Computed values

When Hf5ZrCo2 (Cm) is calculated with GGA-PBEsol, the DOS near EF (about ±0.4 eV) is 1.144 states/eV per atom and the mixing enthalpy with respect to Cmcm Zr₃Co and Cmcm Hf₃Co is 1.033 meV/atom.

We ran HSE on a neutral Ba interstitial in BaSi2 (P6/mmm) (36-atom cell) and found that its DOS near EF (about ±0.4 eV) is 0.408 states/eV per atom.